Q: What does r2SCAN+rVV10 give for a film of F-43m BP(110) on F-43m BeSe(110)?
A: The W_sep is 0.593 J m-2, the shortest film–substrate distance is 1.97 Å and the interface dipole Δ is 0.525 eV.